tungsten molybdenum carbide (WMoC₂) (Pmm2), +1.6% uniaxial strain along [010] by SevenNet-0 (machine-learned potential) => E(ε) − E(0) 2.585 meV/atom, uniaxial stress (tension positive) 4.861 GPa
manganese titanium oxide (MnTiO₃) (R3c), -3% biaxial strain in the (0001) plane by rigid-ion Morse (force field) => E(ε) − E(0) 23.30 meV/atom, average in-plane normal stress (+ tensile, − compressive) -11.90 GPa
GeSiO4 (Cmmm), -2% uniaxial strain along [100] by MACE-MPA-0+D3(BJ) (machine-learned potential) => E(ε) − E(0) 5.447 meV/atom, uniaxial stress (tension positive) -10.14 GPa
InGa2PAs2 (P3m1), +3% uniaxial strain along [11-20], other dimensions held by PET-OMat-S (machine-learned potential) => E(ε) − E(0) 6.768 meV/atom, uniaxial stress (tension positive) 2.884 GPa